Crystal	Symmetry	Case	expt.	Functional	Remark	Result
Al2B2P3Sb	P3m1, No. 156	-	-	OFR2	-	formation energy -0.08 eV per atom
CaBa3S4	Pmma, No. 51	-	-	HSE06	-	theoretical band gap 3.14 eV
HgB2C8N8	P-3m1	-	-	HSE06+D3	doubtful	hole mass (harmonic mean over directions) 3.014 m_e
ZnMg3Ge2Si2O12	P1, No. 1	-	-	r2SCAN	-	volume 10.6 Å³ per atom
PtCo3	Pm-3m	-	PtCo3 (phase not stated): magnetic anisotropy constant 2 MJ/m³ (298 K)	PBEsol	-	density of states within about 0.2 eV of the Fermi level 1.212 states/eV per atom; spin polarisation near the Fermi level -65.23 %; largest spin moment on one atom 1.728 μB; magnetocrystalline anisotropy (positive for an easy axis) 0.000 meV/atom; magnetocrystalline anisotropy per volume (positive for an easy axis) 0.000 MJ/m³; orbital moment of the most magnetic element 0.072 μB
PtTi2Se6	C2/m, No. 12	6 GPa	-	r2SCAN+D3(BJ)	-	volume 19.9 Å³ per atom
ZrFe6P4	P-6m2	-	-	SevenNet-0 (machine-learned potential)	-	lowest optical phonon at the zone centre (negative if imaginary) 71.19 cm⁻¹
Sr2Au2InGa5	C2	on the lattice of Sr2Zn2InGa5	-	HSE06	-	theoretical band gap 0.00 eV
Hg2SnMg2Te5	R3m, No. 160	-	-	r2SCAN	-	lattice constant a 4.303 Å; lattice constant c 53.12 Å; density 7.056 g/cm³; mean distance to the nearest neighbour 2.994 Å
nickeline (NiAs)	P63/mmc, No. 194	(0001) in-plane biaxial strain of +2.25%	unstrained NiAs (NiAs type, P63/mmc): a = 3.6, c = 5.01 Å; unstrained NiAs (nickeline, P63/mmc): density 7.78 g/cm³ (specific gravity)	r2SCAN	-	lattice constant a 3.683 Å; lattice constant c 4.917 Å; density 7.683 g/cm³; mean distance to the nearest neighbour 2.456 Å; shortest distance from As to its first shell of neighbours 2.456 Å; longest distance from As to its first shell of neighbours 2.456 Å
Cs2YScTe4	P-3m1	-	-	SevenNet-l3i5 (machine-learned potential)	-	shear modulus (Hill average) 12.01 GPa; Young's modulus (Hill average) 31.45 GPa; elastic constant C11 43.78 GPa; elastic constant C12 21.57 GPa; elastic constant C13 19.06 GPa; elastic constant C33 40.55 GPa
γ-TiAl	P4/mmm	-	-	PBEsol+DMFT	-	largest lasting moment of a d shell in the paramagnet 0.294 μB; largest instantaneous moment of a d shell 1.662 μB; mass enhancement of the quasiparticles 1.304
NiSiP2	P-4m2, No. 115	(001) in-plane biaxial strain of -0.5%	-	r2SCAN	-	strain normal to the (001) plane 0.510 %
Cs2CdF4	I4/mmm	-	-	PBEsol	-	volume 20.8 Å³ per atom
Ag4Sc4Te7Se	R3m, No. 160	-	-	PET-OMAD-S (machine-learned potential)	-	formation energy -0.73 eV per atom
NbI5	P-1, No. 2	4 GPa	NbI5 (phase not stated) at ambient pressure: band gap 1.0 eV	HSE06+D3(BJ)	-	theoretical band gap 0.90 eV